| formula | space group | case | functional | remark | result |
|---|---|---|---|---|---|
| amorphous Ta2O5 with 4.7 OH/nm² | - | reaction OH* + AcOH → OAc* + H2O (AcOH = acetic acid), 1.27 nm² cell | rev-vdW-DF2//r2SCAN+rVV10 | not checked against measurements; one patch of a glass that a learned potential made; the slab has a lower form | reaction energy (from the separated reactants to the adsorbed products) -1.16 eV; reaction energy (from the separated reactants to the separated products) 0.02 eV; reaction energy (from the separated reactants to the separated products, with the surface annealed) -0.27 eV; desorption energy of the gaseous product 1.18 eV |
| asymmetric 96° grain boundary (1 -13 4)/(-1 5 5) in C49 ZrSi2 | - | - | DFT (r2SCAN) | - | excess volume per area 0.11 Å; shortest Si-Si distance 2.28 Å; shortest Si-Zr distance 2.64 Å; shortest Zr-Zr distance 3.40 Å |
| Al on Si's site in a stack of amorphous SiO2 between TaN(001) electrodes with 4.0 more O per nm² | - | 2.4 Å from the electrode's outer plane at interface 1, at a site bonded to 4 O, 8.0×10¹³ per cm² | DFT-PBEsol | one site in one model; the defect moves or rebonds away from this site; includes another atom's leaving its site; not checked against measurements | formation energy at the electrode's Fermi level (against fcc Al and Si) -0.95 eV |
| surface reaction Al(N(CH3)2)3Cl(ads) → Al(N(CH3)2)2Cl(ads) + N(CH3)2(ads) on IrAl(110) with mixed Al/Ir termination | - | - | optB88-vdW//rev-vdW-DF2 | this method puts whole depositions too far uphill | reaction energy (each species adsorbed separately) -0.51 eV |
| alpha-CaF2 | - | interstitial hydrogen diffusion, path: the lowest for long-range travel, charge -1 | DFT (r2SCAN) | a rival form or path lies close; not checked against measurements | lowest principal value of the saddle's elastic dipole less the ground state's orientation average (positive if it expands the crystal) 0.7 eV; middle principal value of the saddle's elastic dipole less the ground state's orientation average (positive if it expands the crystal) 2.9 eV; highest principal value of the saddle's elastic dipole less the ground state's orientation average (positive if it expands the crystal) 3.8 eV |
| clean platinum (111) surface | - | tetrakis(dimethylamido)hafnium adsorbed on a full inhibitor layer of acetylacetone (enol) (bound by Hacac → C5H7O2* + ½ H2; 2.4 per nm²), less one molecule per cell,, 1.67 nm² cell | r2SCAN+rVV10 | not checked against measurements | molecular adsorption energy (negative if bound) -1.34 eV |
| oxidation by the HO2⁻ anion in water of the Ge-Si bond in a Ge(OSiH3)3-SiH3 cluster representing SiGe with a native oxide layer | - | 3 further explicit waters, etchant at 1 mol/L, multistep oxidation | r2SCAN-D4/SMD//B3LYP-D4 | this method missed its lab check; another path, with a much lower barrier, may be taken instead; ωB97M-V's barriers for Ge and SiGe are far above those from measured etch rates | Gibbs energy barrier at 25 °C (largest rise from the reactants or any minimum reached first) 27.3 kJ/mol; log10 of the Eyring rate per bond in s⁻¹ (25 °C, 1 mol/L of etchant) 8.0 |
| rutile GeO2 | P42/mnm | interstitial Al | r2SCAN with HSE06 band edges | a lower state may be missing; a further charge may be stable | highest stable charge 3 e; lowest stable charge 2 e |
| a vacancy of O in free-standing monolayer SnO | - | - | hybrid DFT (HSE06) | a further charge may be stable | most stable charge with Fermi level in mid gap 0.00 e; highest stable charge 2 e; lowest stable charge -2 e |
| Cu | Fm-3m | substrate-free layer, 3.03 nm thick, parallel to the (110) plane, 24 atomic layers, 300 K, current along [001] | PBEsol on rescaled r2SCAN geometries | not checked against measurements | ballistic conductance per width (Fermi level shifted by -0.2 eV) 33.4 G₀/nm; ballistic conductance per width (Fermi level shifted by -0.1 eV) 34.6 G₀/nm; ballistic conductance per width (Fermi level shifted by +0.1 eV) 37.2 G₀/nm; ballistic conductance per width (Fermi level shifted by +0.2 eV) 38.4 G₀/nm |
| oxygen vacancy in amorphous indium–zinc oxide (In:Zn atomic ratio 1:3) | - | 153-atom sample no. 4, Fermi level at the conduction band minimum, against ½O2 | HSE06 (relaxed in HSE06) | a learned potential made the glass; not checked against measurements | formation energy at the most stable site (charge +2) 2.19 eV; formation energy at the most stable site (charge 0) 2.56 eV |
| amorphous multicomponent oxide with In, Ga and Zn cations in a mole ratio of 1:1:4 | - | O atom (bonded to 3 Zn; 3.14 Å from the defect) at an O vacancy holding two H (charge 0; as two H on metals; the missing O was bonded to 4 Zn; nearest metals Zn at 1.9 Å, Zn at 2.0 Å, Zn at 2.1 Å, Zn at 2.1 Å and Zn at 3.7 Å) | DFT (r2SCAN) | such values missed their lab check; a learned potential made the glass; includes a lasting rearrangement of the glass | quadrupole coupling C_Q of ¹⁷O 4.46 MHz; field-gradient asymmetry η 0.39 |
| Ta3N5 | Cmcm | Cr on Ta's site, on the 8f site with 6 N neighbours at a mean 2.09 Å | r2SCAN with HSE06 band edges | less sure for a partly filled d or f shell; a charge may not be stable; this method missed its lab check | transition level above valence band (+1/0) 0.77 eV; transition level below conduction band (+1/0) 1.50 eV; transition level above valence band (0/-1) 0.99 eV; transition level below conduction band (0/-1) 1.28 eV |
| an O vacancy with added Cl near the interface of amorphous Al2O3 on amorphous InGaZnO4 | - | 6.4 Å into the amorphous InGaZnO4 from interface 1 | HISS | one site in one model; shallow levels aren't counted; includes a wider rearrangement of the stack | stable charge with the Fermi level at the VBM of amorphous InGaZnO4 3 e; stable charge with the Fermi level at the CBM of amorphous InGaZnO4 1 e |
| [CrO3(OH)]⁻(aq) | - | tetrahedral, singlet | B3LYP-D4/C-PCM with no outer waters | - | O-H bond length of the most positive H 0.973 Å; zero-point energy 59.5 kJ/mol; coordination number of Cr 4 |
| the reaction Cu(P(CH3)3)(acac)* → Cu(acac)* + P(CH3)3* on Al-terminated θ-CuAl2(001) | - | acac: acetylacetonate | harmonic transition-state theory on rev-vdW-DF2 | this method missed its lab check on barriers; the barrier may be far too high, as the path may not begin at the reactant's lowest pose | log10 of the reaction probability per collision from the gas (300 °C) 0.0 |